Calculated properties

Calculations on an O vacancy with added NH near the interface of amorphous HfO2 on amorphous In2O3 (2.0 Å into the amorphous HfO2 from interface 1) with HISS (remark: one site in one model; shallow levels aren't counted; the passivant doesn't stay bonded at the defect; the defect moves or rebonds away from this site; a nearby site is lower; a lower state of another sort isn't counted; includes a wider rearrangement of the stack; a more oxidized form may be more stable) yield a stable charge state at the a-In2O3 VBM of 6 e.